PBEsol run on Si(001)-(2×1) surface terminated with hydrogen except at the reaction site, band of the Si-H stretch of SiH2 bonded to two Si (the lower in wavenumber of 2 such; one mode per cell) at the reacting site before the step Cl* + H* → HCl(g) (with both atoms from the first of two neighbouring top atoms that aren't dimerised (SiH-Cl and SiH-H); each site atom also has an outer H), 2.4 nm² cell finished: wave number (harmonic) = 2084 1/cm
HSE06 at r2SCAN's lattice run on beta-silicon nitride in P6₃/m, H–O defect pair (Hᵢ–Oᵢ), charge +1, C1 symmetry, local vibrational mode: the 2nd highest of 2, a bend or wag of H across its bond to O finished: wave number within the harmonic approximation = 1373 1/cm